{"compound": "Ra₂Cu₂CmNbO₈", "space_group": "P4/mmm", "method": "r²SCAN+U", "maximum spin moment within an atomic sphere [Bohr magnetons]": 6.51}